Simulation summary

Crystal	Case	Functional	Average electron effective mass [mₑ]
orthorhombic KAlO2	+1.6% biaxial strain in the (001) plane, other dimensions held	r2SCAN	0.43